Simulation summary

According to DFT-r2SCAN, an O atom (bonded to 1 In and 2 Ga; 3.17 Å from the defect) at an O vacancy holding one H (charge -1; as H on metal; the missing O was bonded to 2 In and 2 Ga; nearest metals Ga at 1.8 Å, Ga at 2.3 Å, In at 2.5 Å, Zn at 3.4 Å and In at 3.5 Å) in a-InGaZnO4 model prepared by cooling at 270 K/ps (remark: not checked against measurements; a learned potential made the glass; the structure isn't a minimum in HSE06; it may ionize in a larger cell; metals trap two of the electrons, and in HSE06 such forms are almost never as stable as charge +1; includes a lasting rearrangement of the glass; without the cell's charged background, about 0.2 eV higher per unit of positive charge; with the core hole its sign may differ) has an initial-state O 1s core-level binding energy shift relative to the O average in the defect-free film of 0.01 eV and a ΔE_B(O 1s, initial state) with respect to the same site in the defect-free cell of -0.11 eV.